C49 TiSi2, (001) surface, 5.3 Å thick layer by PBE => N(E) within ~0.2 eV of EF 0.451 states/eV per atom
Ta2CSe (P-6m2), (11-20) surface, 4.8 Å thick layer by PBE => N(E) within ~0.2 eV of EF 0.620 states/eV per atom
Mo (Im-3m), (111) surface, 6.3 Å film by PBEsol => N(E) within ~0.2 eV of EF 1.058 states/eV per atom
MoGeSi (I4mm), (110) surface, 4.6 Å thick layer by revPBE => N(E) within ~0.2 eV of EF 0.683 states/eV per atom